Os2As2TeSe (space group P21) was studied in r2SCAN+rVV10, where its shear modulus equals 104 GPa and its Young modulus equals 255 GPa.

Zn3AsTe2 (space group Cmc21) was studied in r2SCAN+rVV10, where its shear modulus equals 15 GPa and its Young modulus equals 40 GPa.

PdPtS4 (space group P21/c) was studied in r2SCAN+rVV10, where its shear modulus equals 26 GPa and its Young modulus equals 66 GPa.

Within r2SCAN+rVV10, LaSb3S6 (space group P21/m) is found to have a shear modulus of 18 GPa and a Young modulus of 46 GPa.